First-principles data

LAK gives CsRbTe2 [Pmc21] (remark: doubtful: it includes the strain energy of another functional's geometry) an energy of mixing from CsTe and RbTe in the Pbam structure of 8.997 meV/atom.